First-principles data

## C_Si–H complex near the interface between SiO2 and the polar faces of 4H-SiC, 0.8 Å into the 4H-SiC from interface 1, the Si face, (0001), of 4H-SiC against SiO2
HSE results
remark: one site in one model; the passivant doesn't stay bonded at the defect; this method missed its lab check
trap energy ET − EV for the +1/0 transition, with EV of 4H-SiC: 1.50 eV
trap energy ET − EV for the 0/-1 transition, with EV of 4H-SiC: 1.71 eV